According to SevenNet-l3i5+D3(BJ) (machine-learned potential), rhombohedral CaSbO3 [No. 148] (remark: without LO-TO splitting) has a maximum zone-center phonon frequency (no LO-TO splitting) of 633 1/cm.
According to N12, monoclinic Cs2PbCl4 [No. 12] (remark: doubtful: it relaxed to a cell whose proportions differ from the given one's by over 8%; without LO-TO splitting) has a maximum zone-center phonon frequency (no LO-TO splitting) of 211 1/cm.
At the DFT-PBEsol level, rhombohedral W6Os7 [No. 166] (remark: without LO-TO splitting) shows a maximum zone-center phonon frequency (no LO-TO splitting) of 272 1/cm.
According to MACE-MPA-0 (machine-learned potential), cubic Ba2IrZnSe6 [No. 225] (remark: without LO-TO splitting) has a maximum zone-center phonon frequency (no LO-TO splitting) of 197 1/cm.
According to HSE12s, tetragonal PdIn2 [No. 140] (remark: without LO-TO splitting) has a maximum zone-center phonon frequency (no LO-TO splitting) of 190 1/cm.
At the MACE-MPA-0 (machine-learned potential) level, MgMnIrPt [F-43m] (remark: not the ground state; without LO-TO splitting) shows a maximum zone-center phonon frequency (no LO-TO splitting) of 328 1/cm.
According to DFT-PBEsol, MnAgGa2Te4 [I-42m] (remark: without LO-TO splitting) has a maximum zone-center phonon frequency (no LO-TO splitting) of 204 1/cm.
At the PET-MAD-S 1.6+D3(BJ) (machine-learned potential) level, orthorhombic Fr4CuBr3 [No. 65] (remark: doubtful: it relaxed to a cell whose proportions differ from the given one's by over 8%; without LO-TO splitting) shows a maximum zone-center phonon frequency (no LO-TO splitting) of 84 1/cm.